Calculated properties

The (001) surface of FeSi-type RuSi [P213] (7.0 Å film) was studied in MACE-MPA-0 (machine-learned potential), where its surface energy equals 2.06 J/m2.

The (11-20) surface plane of rhombohedral BAlSb2 [#160] (8.1 Å thin film) was studied in MACE-MPA-0 (machine-learned potential), where its surface energy equals 0.38 J/m2.

Within PBEsol, the (100) surface plane of tetragonal TiNbO4 [#119] (3.9 Å thin film) is found to have a surface energy of 0.61 J/m2.

The (100) surface of TiMo2RuN2 [Imm2] (8.3 Å film) was studied in PBE (remark: doubtful: it includes the strain energy of another functional's geometry), where its surface energy equals 1.63 J/m2.

The (11-20) surface plane of rhombohedral WTi3C4 [#166] (6.1 Å thin film) was studied in MACE-MPA-0 (machine-learned potential), where its surface energy equals 3.12 J/m2.

The (111) surface plane of cubic Sr2FeH6 [#225] (17.2 Å thin film) was studied in SevenNet-l3i5 (machine-learned potential), where its surface energy equals 0.25 J/m2.

Within SevenNet-l3i5+D3(BJ) (machine-learned potential), the (001) surface of BaLa2HfO6 [P21/c] (4.4 Å film) is found to have a surface energy of 1.34 J/m2.

Within optB86b-vdW, the (100) surface of YVO4 [I41/amd] (3.6 Å film) (remark: doubtful: it includes the strain energy of another functional's geometry) is found to have a surface energy of 0.81 J/m2.

The (010) surface plane of orthorhombic PtSi [#62] (3.6 Å thin film) was studied in LDA (remark: doubtful: it includes the strain energy of another functional's geometry), where its surface energy equals 1.64 J/m2.

The (110) surface plane of tetragonal WGe2 [#139] (11.7 Å thin film) was studied in PBEsol, where its surface energy equals 1.96 J/m2.

Within PBE, the (110) surface plane of CsCl-type KI (6.1 Å thin film) is found to have a surface energy of 0.11 J/m2. Experimentally, KI (Fm-3m) has a surface energy of 0.139 J/m² ((001) face, extrapolated to 0 K, cleavage or contact angle).

Within PBEsol, the (100) surface plane of tetragonal Sr2TiSnO6 [#87] (11.3 Å thin film) (remark: doubtful: it includes the strain energy of another functional's geometry) is found to have a surface energy of 1.22 J/m2.